[r2SCAN] tetragonal Sr₂GdRuO₆ [No. 87]: magnetic moment = 0.00 μB/atom
[r2SCAN+U] Rb2GeO3 [C2/c]: magnetic moment = 0.00 μB/atom